DFT results

C on Si's site with added H near the SiO2/4H-SiC(11-20) interface, 0.9 Å from interface 1, 4H-SiC side
functional: TASK
remark: one site in one model; a metastable level in HSE06; its depth differs with its charge; the same calculation in HSE06 missed its lab check
transition level above valence band of 4H-SiC (+1/0): 1.16 eV
transition level above valence band of 4H-SiC (0/-1): 1.15 eV